* BaTa2O6(101) surface (P4/mmm): DFT-r2SCAN surface energy 0.91 J/m²